MACE-MPA-0 (machine-learned potential) predicts that CuNiY (space group Pmma) has a volume of 18 Å³/atom.